Crystal	Space group	System	Functional	Valence band maximum below the vacuum level [eV]
Cu2NiSiO5	C2/m	(001) surface, ending in Cu over 2 O, from the bulk band edges	r2SCAN+U	5.75